Computed values

Calculations on a Na2HgO2(001)/tungsten diselenide (0001) heterostructure with r²SCAN+rVV10 with HSE06 band edges yield a valence offset (film less substrate) of 0.197 eV and a conduction offset (film less substrate) of 1.57 eV.